Pd2SiGeS8 (space group P-1)
functional: HSE06+D3(BJ)
remark: doubtful
electron effective mass: 0.42 m_0

La2ScAlO6 (space group R-3)
functional: GGA-PBEsol
remark: doubtful: two programs disagree under PBEsol
electron effective mass: 2.64 m_0

tetragonal Al2TeSe4 (space group No. 87)
functional: GGA-PBEsol
remark: doubtful
electron effective mass: 0.25 m_0

cubic perovskite caesium magnesium chloride
functional: BEEF-vdW
electron effective mass: 0.37 m_0

Cs3RbSe2 (space group P-4m2)
functional: optPBE-vdW
electron effective mass: 0.32 m_0

trigonal scandium indium nitride (ScIn2N3) (space group No. 164)
functional: GGA-PBEsol
electron effective mass: 0.16 m_0

tetragonal K2GeF2Cl4 (space group No. 139)
functional: r²SCAN
electron effective mass: 0.67 m_0

monoclinic Li2YScSe2S2 (space group No. 10)
functional: r²SCAN
remark: doubtful
electron effective mass: 0.54 m_0

rhombohedral Pb4CdSTe4 (space group No. 160)
functional: HSE12s+SOC
electron effective mass: 0.08 m_0

cubic cesium lead zinc fluoride (Cs2PbZnF6) (space group No. 225)
functional: LAK
electron effective mass: 0.90 m_0

tetragonal Ag2HgGeS4 (space group No. 121)
functional: TASK
electron effective mass: 0.18 m_0

RbScC2S5O (space group P1)
functional: GGA-PBEsol
remark: doubtful
electron effective mass: 1.28 m_0

orthorhombic ordered Sr0.5Ca0.5ZrO3 (space group No. 44)
functional: mTASK
electron effective mass: 0.77 m_0

monoclinic potassium gallium selenide (KGaSe2) (space group No. 15)
functional: WC
electron effective mass: 0.24 m_0

monoclinic ordered MgSn0.5Si0.5O3 (space group No. 12)
functional: GGA-PBEsol
electron effective mass: 0.32 m_0

monoclinic Zn3SbI3 (space group No. 6)
functional: PBEsol+U
electron effective mass: 0.16 m_0

trigonal magnesium cadmium zinc sulfide (MgCd4ZnS6) (space group No. 156)
functional: GGA-PBEsol
electron effective mass: 0.15 m_0

ZnInGaHfN4 (space group Pm)
functional: SCAN+rVV10
electron effective mass: 0.19 m_0

trigonal cesium strontium indium chloride (CsSrInCl6) (space group No. 149)
functional: r²SCAN+D3(BJ)
electron effective mass: 0.85 m_0

trigonal ordered LiSr0.5Ca0.5As (space group No. 164)
functional: GGA-PBEsol
electron effective mass: 0.43 m_0

hexagonal CaCdOS (space group No. 186)
functional: GGA-PBEsol
electron effective mass: 0.25 m_0

Ga4S4TeSe (space group Imm2)
functional: mBJ
electron effective mass: 0.57 m_0

tetragonal Pb2SiO4 (dilead silicate) (space group No. 139)
functional: mBJ
electron effective mass: 0.37 m_0

tetragonal Cs2Ca2AsBi (space group No. 99)
functional: vdW-DF
electron effective mass: 0.18 m_0